According to HSE06//r²SCAN+rVV10, the removal of one surface atom as SiCl4(g) on Cl-covered Si(111) at 15.6 Cl atoms/nm², starting from the clean (2×2) reconstruction with adatoms and rest atoms (simulation cell with a 1.53 nm² cross-section parallel to the surface) (remark: not checked against measurements; a rebuilt layer, which a real surface needn't reach; an upper bound) has an energy required for removal at the least strongly held site found, any ligands being taken from the surface of 0.51 eV.
According to rev-vdW-DF2//r²SCAN+rVV10, the removal of one surface atom as SiCl3(g) on initially bare 4H-SiC(11-20), after adsorbing 11.2 Cl per nm² (1.07 nm² cell) (remark: not checked against measurements; a rebuilt layer, which a real surface needn't reach; an upper bound) has an energy required for removal at the least strongly held site found, any ligands being taken from the surface of 2.68 eV.